PBEsol+D3(BJ)+SOC predicts that monoclinic PoTe$_3$Se$_8$ [P2/m] (remark: doubtful: it includes the strain energy of another functional's geometry) has a ΔH$_{mix}$ relative to TeSe$_2$ (R-3m) and PoSe$_2$ (R-3m) of 1.464 meV atom⁻¹.